Calculated properties

## bare (110)-oriented tungsten surface, Cu atom (in C5H7CuO2; bonded to 2 O, and to 2 W of the surface) of the adsorbed product of the step Cu(acac)2 → Cu(acac)* + acac*, coverage 0.88 per nm²
r2SCAN ΔSCF on r2SCAN+rVV10 geometries results
remark: not checked against measurements; the product may have lower forms; less sure for a transition metal in a compound
core-level Cu 2p3/2 binding-energy shift (relative to Cu bonded to 2 O and 2 C in gaseous Cu(hfac)(vtms), after adding the adsorbate-free surface's work function): -2.30 eV
initial-state part of the Cu 2p3/2 shift (relative to Cu bonded to 2 O and 2 C in gaseous Cu(hfac)(vtms), after adding the adsorbate-free surface's work function): 0.47 eV
final-state (screening) part of the Cu 2p3/2 shift (relative to Cu bonded to 2 O and 2 C in gaseous Cu(hfac)(vtms), after adding the adsorbate-free surface's work function): -2.77 eV

## clean Cu2O(111) slab, surface Cu atom (bonded to O, and to Cl of the adsorbate; 0.7 Å below the adsorbate-free surface's top heavy atom; Cu-O 1.85 Å, Cu-adsorbate Cl 2.10 Å) beside reacted Si(nPr)Cl3 (split into C3H7Cl2Si (on Cu and O) and Cl (on Cu)), coverage 0.81 per nm²
PBEsol ΔSCF on r2SCAN+rVV10 geometries results
remark: its lab check passed, but had no case like this; another termination may be more stable; the surface is metastable, as it has a lower form; includes a rearrangement of the slab; other products may be lower; less sure for a transition metal in a compound
Cu 2p3/2 core-level shift with respect to the substrate line: 0.30 eV